According to HSE, H4NiO2I2 (Pmna, No. 53) (at 2.5 GPa) has a largest on-site spin moment of 1.586 μB and a median of the energy distribution of optical transitions of 8.825 eV.

At the HSE level, BaAuP (I-4m2, No. 119) shows a V/N of 25.7 Å³ per atom.